DFT results

gas-phase dissociative electron attachment e⁻ + InMe2(OiPr) → InMe2⁻ + OiPr
functional: CCSD(T)//ωB97X-D3(BJ)
remark: not checked against measurements
thermochemical threshold energy at 0 K: 2.28 eV

gas-phase dissociative electron attachment e⁻ + Si(tBu)Cl3 → SiCl3 + tBu⁻
functional: r2SCAN-D4//ωB97X-D3(BJ)
remark: not checked against measurements
thermochemical threshold energy at 0 K: 3.46 eV